{"compound": "4H-silicon carbide", "system": "Pt_Si defect, 4H phase, 1×10²⁰ cm⁻³ defects on Si h sites, charge state +2, without free-carrier scattering, orientationally averaged", "method": "r2SCAN + T-matrix and Boltzmann transport", "remark": "this method missed its lab check on dopants that give free carriers; the defect's scattering is probably a little low", "kL (T = 300 K, boundary scattering length 20 nm) [W m-1 K-1]": 25.2, "kL (T = 300 K, boundary scattering length 100 nm) [W m-1 K-1]": 53.8, "kL (T = 300 K, boundary scattering length 1000 nm) [W m-1 K-1]": 83.7}